Calculated properties

low-density amorphous SiO2 network, reaction Si-O + HF → Si-F + H-O of one molecule with one Si-O bond, for one 1.62 Å Si–O bond chosen for its low-energy transition state, attacked Si coordinated by 4 O, leaving O by 2 Si, Si–O–Si angle 129° by rev-vdW-DF2 on r²SCAN+rVV10 geometries (remark: barely checked against measurements; the glass is a bond-switching model; probably about 0.2 eV too low, to judge by coupled cluster on molecules; the attacked bond doesn't fully break) -> saddle-point energy (isolated molecule + pristine glass taken as zero) 0.35 eV, activation energy E_a from the lowest-energy pre-reaction state at the bond 0.70 eV